First-principles data

We ran RPBE//rev-vdW-DF2 on SiH4* → SiH3* + H* on Si-terminated tetragonal MoSi2(112) with 16.9 preadsorbed Si atoms/nm² (simulation cell of 1.24 nm² in the surface plane) (remark: the layer has a lower arrangement that the search missed; the surface itself rearranges; counts from the reactant's rearranged layer) and found that its ETS − E(gas-phase reactant) is 0.64 eV.
When the point defect Va_In in indium phosphide (InP) (charge 0, spin 1/2, about Cs symmetry, nucleus: In with 3 P at 2.59 to 2.60 Å, with the most spin) is calculated with r2SCAN on HSE06 geometries (remark: a lower, rearranged state exists; the state is in doubt), the spin density integrated over the atom's Voronoi cell is 0.357 electrons.
When the gas-phase dissociation SnBr3I → SnBr3 + I is calculated with ωB97M-V//ωB97X-D3(BJ) (remark: not checked against measurements), the bond strength (BDE, 0 K) is 2.27 eV.
When the point defect Ge_i in monoclinic gallium(III) oxide (at the energy minimum of the migration path) is calculated with r²SCAN (remark: a rival form or path lies close; not checked against measurements), the minimum principal component of the elastic dipole tensor, charge state +2, Fermi level at the valence band maximum (positive for expansion) is 20.0 eV, the intermediate principal component of the defect elastic dipole in charge state +2, Fermi energy at the valence-band maximum, positive for a defect that expands the host is 20.7 eV and the largest elastic dipole eigenvalue at charge +2, Fermi energy at the valence-band maximum (positive if the lattice expands) is 23.5 eV.
When L12 scandium trialuminide is calculated with LAK (remark: not checked against measurements), the ballistic conductance per unit area across the (001) plane is 0.580 ×10¹⁵ S/m², the ballistic conductance per unit area across the (110) plane is 0.570 ×10¹⁵ S/m², the ballistic conductance per unit area across the (111) plane is 0.545 ×10¹⁵ S/m² and the ballistic conductance per area, mean over all planes is 0.568 ×10¹⁵ S/m².
When the reaction N2H4* → NH2NH* + H* on Ru(0001) precovered with 1.3 (Cp) per nm² (1.59 nm² cell) is calculated with optB88-vdW//rev-vdW-DF2 (remark: not checked against measurements), the energy change of the surface reaction, each species adsorbed on its own is -0.73 eV.
We ran r2SCAN+rVV10 on a free-standing (100) slab of polar orthorhombic (Pca21) Hf0.5Zr0.5O2 with 6 cation layers (-3% in-plane biaxial strain, no adsorbates, polar axis along [001], Hf and Zr on alternating planes) (remark: not checked against measurements; the k-mesh can miss a band edge) and found that its ionization energy I at the face with positive polarization charge is 7.68 eV, its ionisation potential at the negatively polarised face is 7.86 eV, its E_vac − E_CBM at the positive polar face is 3.61 eV, its E_vac − E_CBM at the negative polar face is 3.79 eV and its theoretical band gap (counting any surface states) is 4.07 eV.
We ran r²SCAN on a Ga atom (bonded to 4 O; 3.75 Å from the defect) at an O vacancy holding two H (charge 0; as two H on metals; the missing O was bonded to 2 Ga and 1 Zn; nearest metals Ga at 1.9 Å, Zn at 2.1 Å, Ga at 2.2 Å, In at 3.4 Å and Ga at 3.7 Å) in low-density amorphous InGaZnO4 (5.24 g/cm³) (remark: not checked against measurements; a learned potential made the glass; with the core hole its sign may differ) and found that its initial-state chemical shift of the Ga 1s binding energy from its mean in the defect-free film is -0.15 eV and its Ga 1s binding energy shift without final-state effects, relative to the same atom in the absence of the defect is -0.19 eV.
When polar Pca2₁ Hf0.5Zr0.5O2 containing Ga on 6.25% of cation sites together with compensating O-site vacancies on 1.56% of O sites ((001)-oriented film at -2% biaxial strain, single Hf15Zr15Ga2O63 special quasirandom structure) is calculated with GGA-PBEsol (remark: not checked against measurements), the a lattice parameter is 5.131 Å, the b is 4.923 Å and the c-axis lattice parameter is 5.120 Å.
When polar orthorhombic (Pca2_1) Hf0.5Zr0.5O2, Al on 6.25% of cation sites, Ge on 3.12% of cation sites, compensating O vacancies on 1.56% of O sites (zero pressure, one Zr15Hf14Al2GeO63 SQS) is calculated with DFT-LDA, the average low-frequency dielectric constant at constant strain is 26.3, the κ along the long axis a (static, fixed strain) is 19.9, the static dielectric tensor component ε22 at constant strain is 26.3 and the static dielectric constant along the polar c axis at fixed strain is 32.9.
We ran optB88-vdW//r2SCAN+rVV10 on the reaction Hf(OtBu)4 → Hf(OtBu)3* + OtBu* (Hf(OtBu)4 = tetrakis(tert-butoxo)hafnium) at a full inhibitor layer of pyridine (bound by pyridine → C5H4N* + ½ H2; 4.7 per nm²) on clean tungsten (110) surface (lateral cell area: 1.48 nm²) (remark: not checked against measurements; a structure isn't fully relaxed; from a constrained structure, not a true saddle; the inhibitors move aside, over an unknown barrier) and found that its ETS relative to the separated reactants is 4.45 eV, its barrier height measured from the adsorbed state is 5.69 eV and its ΔETS = ETS(with inhibitor) − ETS(without inhibitor), best site on each surface is 6.87 eV.
When gaseous ZrCpCl (name: chloro(cyclopentadienyl)zirconium) is calculated with B2GP-PLYP-D3(BJ)//ωB97X-D3(BJ) (remark: the singlet is spin-contaminated, so the true gap is probably about twice this), the Eel(S = 0) − Eel(S = 1) is 0.14 eV.
When the reaction [Zn(NH3)3(H2O)3]²⁺ + NH3 ⇌ [Zn(NH3)4]²⁺ + 3 H2O in aqueous solution is calculated with PBE0-D3(BJ)/SMD//B3LYP-D4 with no outer waters (remark: the same calculation in ωB97M-V/SMD missed its lab check; the method's mean absolute error on like measurements is 8.8 log units), the log10 K_assoc at T = 25 °C is 10.0.
When the reaction Mo(C6H6)2* + O* → Mo(cyclo[CCHCHCHCHCH])(C6H6)* + OH* on Mo(110) precovered with 4.6 O per nm² (simulation cell of 1.75 nm² in the surface plane) is calculated with RPBE//rev-vdW-DF2, the barrier height from the separately adsorbed reactants is 1.60 eV.
We ran r2SCAN with semicore states on an O atom (bonded to 3 In and 1 Ga at 1.84 to 2.23 Å) in amorphous In-Ga oxide (In:Ga = 1:1) (defect-free, quenched sample 3) (remark: such values missed their lab check; a learned potential made the glass) and found that its oxygen-17 quadrupolar coupling C_Q is -2.53 MHz.
We ran transition-state theory on HSE06-D3(BJ)//r2SCAN+rVV10 on (cyclopentadienyl)tris(dimethylamido)hafnium adsorbed on a full inhibitor layer of hexafluoroacetylacetone (enol) (bound by Hhfac + NH2* → C5HO2F6* + NH3; 1.7 per nm²), less one molecule per cell, on amorphous Si3N4 with 4.3×10¹⁴ cm⁻² NH2 and 4.3×10¹⁴ cm⁻² NH (10 Pa gas pressure, 1.16 nm² cell) (remark: not checked against measurements; one patch of a glass that a learned potential made; the slab has a lower form; with estimated vibrations) and found that its log10(θ) at adsorption-desorption equilibrium for the intact molecule, 250 °C, reactions ignored is -5.1.
When the point defect Be_In in cubic indium(III) oxide (In sublattice position coordinated by 6 O atoms, mean separation 2.19 Å, total spin magnetization 2 μB (charge state +1), 1 μB (charge state 0)) is calculated with r²SCAN (remark: the same atoms are lower as another defect; the host also self-traps holes; such energies were too low in their lab check), the vertical absorption energy for exciting a valence band electron to the defect at charge +1 is 0.91 eV.
We ran rev-vdW-DF2 with HSE06 band edges on the point defect In_Ta in ferroelectric lithium tantalate (atoms exchanged with reservoirs of the pure elements) (remark: not checked against measurements) and found that its formation energy for EF in the middle of the band gap is 6.43 eV and its equilibrium charge state for a mid-gap Fermi level is -2 e.
We ran transition-state theory on ωB97M-V//r2SCAN+rVV10 on the reaction SiH3* → SiH* + H2(g) (elimination from an adsorbed fragment; the group's H leaves with one of its own H atoms) at two bonded surface atoms (Ge-SiH3 and Ge-H) on otherwise H-covered Si(110) (1.25 nm² cell) (remark: not checked against measurements) and found that its decadic logarithm of the kinetic constant for passing over the barrier, k in s⁻¹, at 400 °C is -2.8, its decadic logarithm of the kinetic constant for passing over the barrier, k in s⁻¹, at 600 °C is 0.9, its decadic logarithm of the kinetic constant for passing over the barrier, k in s⁻¹, at 800 °C is 3.3 and its decadic logarithm of the kinetic constant for passing over the barrier, k in s⁻¹, at 1000 °C is 4.9.
When Ti(CH3C(CH2)CH3)(CH3)Cl2 adsorbed on Al-terminated Al3Ti(110) is calculated with RPBE//rev-vdW-DF2 (remark: the same calculation in rev-vdW-DF2 missed its lab check), the formation energy relative to Ti(s), CH4(g), HCl(g) and H2(g) is 1.73 eV.
We ran B3LYP-D4/C-PCM on H3PO4-mediated Ge–O bond cleavage of GeH3-OH in water (3 additional explicit water molecules, 1 M etchant, associative mechanism) (remark: this method missed its lab check) and found that its increase in Gibbs energy at 25 °C across the pair of points setting the barrier in ωB97M-V is 50.9 kJ/mol.
When interstitial H in a stack of amorphous ZrO2 between TiN(001) electrodes with 5.2 more O per nm² (2.0 Å from the electrode's outer plane at interface 1, 8.6×10¹³ per cm²) is calculated with HSE (remark: one site in one model), the Bader electrons gained by the electrode from the defect is 0.35 and the Bader charge on H is 0.60 e.
When the reaction Si-O + NH3 → Si-NH2 + H-O of one molecule with one Si-O bond in normal-density amorphous SiO2 generated by bond switching (for one 1.63 Å Si–O bond chosen for its low-energy transition state, attacked Si coordinated by 4 O, leaving O by 2 Si, Si–O–Si angle 131°) is calculated with r2SCAN+rVV10 (remark: barely checked against measurements; the glass is a bond-switching model; probably about 0.2 eV too low, to judge by coupled cluster on molecules), the TS energy (relative to the isolated molecule and bare glass) is 0.49 eV and the activation energy relative to the molecule's lowest-energy state next to the bond is 1.04 eV.
We ran r2SCAN + T-matrix and Boltzmann transport on Zn on Be's site in wurtzite BeO [P63mc] (charge -2, no free-carrier scattering, 1e20 defects/cm³, averaged over directions) (remark: this method missed its lab check on dopants that give free carriers) and found that its lattice thermal conductivity at 300 K with defect scattering from the mass difference only is 192 W m⁻¹ K⁻¹.